Calculations on an O atom (bonded to 2 In, 1 Ga and 1 Zn; 3.05 Å from the defect) at an O vacancy with one H 2.1 Å away (charge -1; as H on metal; the missing O was bonded to 2 Ga and 1 Zn; the metals nearest to the vacant site are Ga at 1.4 Å, Ga at 1.4 Å, Zn at 1.9 Å, Ga at 3.8 Å and In at 3.8 Å) in amorphous InGaZnO4 with a low mass density of 5.24 g cm⁻³ with DFT-r2SCAN (remark: such values missed their lab check; a learned potential made the glass; metals trap two of the electrons, and in HSE06 such forms are almost never as stable as charge +1) yield an electric quadrupole coupling constant C_Q of the O-17 nucleus of -2.58 MHz and an asymmetry ηQ of the quadrupole coupling tensor of 0.33.
With ωB97M-V/SMD//B3LYP-D4, we obtain for Si–Si hydrolysis of Si(SiH3)2F-SiH3 (silicon cluster model, aqueous, H3PO4-assisted) (3 further explicit waters, etchant at 1 mol/L, associative path) (remark: this method missed its lab check) a ΔEel(separated reactants → reactant complex) of -43.8 kJ/mol, an electronic energy of the first transition state (Si–O bond formation with 2 hydrogen transfers) with respect to the isolated reactants of 30.0 kJ/mol, an electronic energy ΔE of the first intermediate (an adduct) with the separated reactants as zero of 13.8 kJ/mol, an E_elec of the Si–Si cleavage transition state TS2 relative to the sum of the isolated reactant energies of 61.9 kJ/mol, a ΔEel(separated reactants → IM2, bond broken and new group on the central atom) of 56.6 kJ/mol and a relative electronic energy of TS3 (transfer of 2 H, separated reactants = 0) of 62.5 kJ/mol.
Calculations on the SiH3CH3* → SiH2CH3* + H* elementary reaction on Si-terminated IrSi ((011) facet, axes b < a < c) with an F precoverage of 5.1 per nm² (1.57 nm² cell) with harmonic transition-state theory on rev-vdW-DF2 (remark: this method missed its lab check on clean surfaces' barriers) yield a lg(k_rev/s⁻¹) at 300 °C, site-normalised, unit coverages of -1.5.
With r²SCAN with a full core hole, we obtain for an O atom (neighbours In at 2.08 Å (which has 6 O), In at 2.12 Å (5 O), In at 2.14 Å (5 O)) in non-crystalline In-Zn oxide of metal composition In:Zn = 2:1 (defect-free, quenched sample 4, 1 eV broadening, energy scale calibrated to ZnO's measured peak) (remark: not checked against measurements; a learned potential made the glass) a σ_peak (O K-edge absorption, 1st of 3 peaks) of 1.05 Mb, an oxygen K-edge photoabsorption cross section at peak 2 of 3 of 0.58 Mb and an O K-edge absorption cross section at the 3rd of 3 peaks of 0.67 Mb.
Calculations on F on O's site next to Y on Al's site in alpha-Al2O3 (R-3c) (charge 0, spin 1/2, about C1 symmetry, nucleus: Al with 5 O at 1.78 to 2.11 Å, 2.73 Å from the atom with the most spin) with DD-PBE0 on HSE06 geometries (remark: this charge is never the stable one; the isotropic part lacks core polarization) yield a ²⁷Al Fermi contact coupling A_iso of 722 MHz and a ²⁷Al anisotropic hyperfine constant b (A∥ = a + 2b) of 33.1 MHz.
Calculations on the band of the Si-O stretch of O bonded to Mo and Si (mixed with the Mo-O stretch of O bonded to Mo and Si; one mode per cell) at the reacting site after the step O-MoCl4* + H2O → O-MoCl3(OH)* + HCl (earlier: MoCl5 binds at O-H and loses Cl as HCl) on low-cristobalite SiO2(101) (single-silanol coverage: 4.9 nm⁻²) (1.6 nm² cell) with rev-vdW-DF2 (remark: such values missed their lab check in r2SCAN+rVV10; the product may have lower forms) yield a harmonic frequency of 946 1/cm.
With optB86b-vdW on r²SCAN geometries, we obtain for Al diffusion via vacancies in zirconium disilicide (ZrSi2) (Cmcm) (on Si's site, paired with a vacancy of Si, axes c < a < b) (remark: not checked against measurements) an Eb(solute–vacancy), with Eb > 0 for attraction of -0.08 eV.
With r²SCAN with half a core hole, we obtain for an O atom (of a hydroxyl; neighbours Zn at 1.93 Å (which has 5 O), In at 2.08 Å (6 O); H at 0.996 Å; 1.0 Å from the defect) at interstitial H (charge +1; as a hydroxyl; nearest metals In at 2.6 Å, In at 2.6 Å, Zn at 2.7 Å, In at 2.8 Å and In at 3.3 Å) in amorphous oxide with a metal composition of In:Ga:Zn = 10:1:1 (1 eV broadening, energy scale calibrated to ZnO's measured peak) (remark: not checked against measurements; a learned potential made the glass) a σ_peak (O K-edge absorption, 1st of 3 peaks) of 0.83 Mb, an oxygen K-edge photoabsorption cross section at peak 2 of 3 of 1.01 Mb and an O K-edge absorption cross section at the 3rd of 3 peaks of 0.87 Mb.
With rev-vdW-DF2, we obtain for the band of the symmetric Si-Cl stretch of Cl bonded to Si (mixed with the Si-Si stretch of Si bonded to three Cl and Si; the higher in wavenumber of 2 such; one mode per cell) at the reacting site after the step SiHCl3(g) → SiCl3* + H* (at the two atoms of one dimer (bare Si and bare Si)) on clean Si(001)-2×1 (2.4 nm² cell) (remark: the product may have lower forms) a mean length of the bonds involved in the stretch of 2.076 Å.
Calculations on a C atom (in C3H8AlO2; bonded to 3 H and C; one of 2 alike) of the adsorbed product of the step O-AlMe(OiPr)* + H2O → O-Al(OH)(OiPr)* + CH4 (earlier: AlMe2(OiPr) monomer binds at O-H and loses Me as CH4) on hydroxylated (0001) surface of hexagonal La2O3 with 10.0 OH groups per nm² (coverage 0.83 per nm²) with r²SCAN ΔSCF on r²SCAN+rVV10 geometries (remark: not checked against measurements; one of several forms of this termination; the surface is metastable, as it has a lower form; the product may have lower forms) yield an initial-state part of the C 1s shift (relative to C bonded to 3 H and C in gaseous AlMe2(OiPr)) of -0.36 eV.
With r²SCAN+rVV10, we obtain for the reaction Hf-O + NH3 → Hf-NH2 + H-O of one molecule with one Hf-O bond in amorphous HfAl2O5 (at one 1.95 Å bond picked for a low transition state, with the attacked Hf bonded to 6 O, and the leaving O to 1 Al and 1 Hf at an angle of 161° to the bond, before the molecule comes) (remark: a learned potential made the glass) a q_Bader(attacked Hf) of 2.63 e and a net atomic charge of the leaving O from Bader analysis of -1.45 e.
Calculations on InSb (F-43m) with C on 6.25% of the Sb sites (9.0×10²⁰ cm⁻³) (periodic array of neutral dopants, at the undoped r2SCAN+rVV10 lattice, no spin-orbit coupling) with DFT-r2SCAN (remark: not checked against measurements) yield a Fermi energy measured down from the top of the valence band in the dopant-free host with as many holes and a uniform neutralizing background of 0.305 eV.
With DFT-HSE06, we obtain for wurtzite AlN with In on 16.7% of the cation sites and La on 16.7% of the cation sites (stress-free, one quasi-random Al32In8La8N48 cell) (remark: the same calculation in r2SCAN+rVV10 missed its lab check) a thickness-mode electromechanical coupling coefficient kt² of 4.2 %.
Calculations on a Pt-for-Sn substitution in inverse spinel zinc orthostannate (P4_122) with DD-RSH-CAM (remark: the carriers may be the host's own; a charge may not be stable) yield a ZPL energy for electron capture by the +1 charge state of 3.19 eV, a relaxation energy E_rel (electron capture, initial charge +1) of 1.20 eV, an average vibrational quantum for electron capture by a centre of charge +1 of 47 meV, a lower bound on the HR factor for electron capture at charge +1 of 25.2, a configuration-coordinate crossing-point barrier for electron capture by the +1 charge state of 0.83 eV and a peak emission energy Eem for electron capture at charge +1 (if radiative) of 1.99 eV.
With r²SCAN with HSE06 band edges, we obtain for an Ir-for-B substitution in Al7 B1 N8 (Cm) (an ordered alloy, in the growth that favours it most, with chemical potentials relative to the elements of 0 eV for Ir and -1.72 eV for B) (remark: the host itself is unstable; the chemical potentials are unsure; not converged with the cell's size; not checked against measurements) a formation energy (EF = Eg/2) of 2.67 eV.
Calculations on a Re-for-Si substitution in 4H-silicon carbide (4H polytype, charge +2, spin 1/2, on the quasi-cubic site of Si, about C1 symmetry, nucleus: Si with 4 C at 1.86 to 1.93 Å, 3.11 Å from the atom with the most spin) with DD-PBE0 on HSE06 geometries (remark: the isotropic part lacks core polarization) yield an A_iso(²⁹Si) of -31.6 MHz and an anisotropic part b of the silicon-29 hyperfine interaction (where A∥ = a + 2b) of -2.84 MHz.
With DFT-HSE06, we obtain for an unsaturated bond on a Si atom bonded to three other Si atoms, close to the interface of HfO2 on Si(001) (0.6 Å into the Si from interface 1, the upper (001) face of Si against HfO2, total charge 0, reaction: Si-H + H′2 → Si-H′ + HH′) (remark: one path at one site in one model; an end point may not be fully relaxed; more than one step, with one saddle converged; this method missed its lab check) a transition-state energy ETS referenced to the isolated neutral passivated dangling bond and H2(g) of 2.63 eV.
Calculations on GaN(0001) with every outermost Ga singly capped (OH:H2O = 3:1), after adsorptive uptake of 7.6 HF nm⁻² (1.05 nm² cell) with r²SCAN+rVV10 (remark: a rebuilt layer, which a real surface needn't reach; from a provisional projection; the polar slab has an unscreened field; the starting surface has a lower form) yield an average ICOHP of the intact Ga–N back bonds before surface modification (lifted surface Ga bonded to 2 added F) of -5.64 eV and a mean ICOHP per surviving Ga–N back bond on the modified surface (lifted surface Ga bonded to 2 of the added F atoms) of -4.67 eV.
Calculations on an Au-for-Zr substitution in baddeleyite (zirconia) (net spin 0 μB at charge +1 and 1 μB at charge 0) with HISS (remark: one charge is never the lowest (negative U); one vibration describes it poorly; such values missed their lab check) yield an effective vibrational energy ħΩ of the charge +1 state along the +1/0 configuration coordinate of 95 meV, a SHR in charge state 0, from the geometry of charge state +1 of 86 and an effective vibrational energy ħΩ of the charge 0 state along the +1/0 configuration coordinate of 32 meV.
With rev-vdW-DF2, we obtain for SiH2Cl on Co/Si-terminated CoSi(100) with preadsorbed Cp (1.9 nm⁻²) (1.56 nm² cell) (remark: this method missed its lab check on clean surfaces; the clean surface's cell may differ in width) a shift in adsorption energy vs. the clean surface (positive if weaker) of -0.02 eV.
With r²SCAN-D4//ωB97X-D3(BJ), we obtain for the gas-phase ligand exchange Hf(CH3O)2(CH3)2 + Al(CH3)3 → Hf(CH3O)(CH3)3 + Al(CH3O)(CH3)2 (remark: not checked against measurements) a reaction enthalpy ΔHr (298 K) of 47.5 kJ/mol.
Calculations on an ordered monolayer of the thiol C4H10S (R-SH → RS* + H*, R = butyl, H* on a surface anion) on pristine (110) surface of rutile GeO2 with rev-vdW-DF2 (remark: not checked against measurements; sensitive to the slab's thickness; a small difference, which magnifies errors; at one density or more, not every molecule is bonded to the surface; at one density or more, protons moved, so the layer isn't quite the equation's product) yield an incremental reaction energy per added molecule (3.74 → 4.20 nm⁻², negative if exothermic) of -0.9 eV.
With HSE06 on r²SCAN+rVV10 geometries, we obtain for a substrate-free HfO2 film 6 cation layers thick, cut parallel to the (100) plane of the antipolar Pbca crystal (indexed on a 10.0 × 5.2 × 5.0 Å cell, with 1 × (3 O replaced by 2 N) on each face per 26 Å² cell) (remark: not checked against measurements; the bare film is only metastable) a substitution energy relative to the bare film per 3 O replaced with 2 N, with NH3 as reactant and H2O as product (negative if favourable) of 4.548 eV and a shift in bulk-based ionization potential from the bare-slab value (averaged over both surfaces) of -0.32 eV.
With RPBE//r²SCAN+rVV10, we obtain for the etch step (*Ge)2(*GeBr)GeBr + Br(g) → Ge-Br-Ge, with the radical bridging the two atoms whose bond has parted (Br• breaking the Ge-Ge dimer bond) on (2×1) Ge(100) with Br on every dimer atom, one each (1.28 nm² cell) (remark: r2SCAN+rVV10 missed its lab check on barriers; a barrierless path may exist; semilocal DFT tends to lower or remove radicals' barriers; the saddle may be that of another motion) an activation energy from the initial state of 0.51 eV, an ETS − E_intermediate for the reverse step of 0.47 eV and an effective barrier, defined as the largest rise from any state to a later state of 0.51 eV.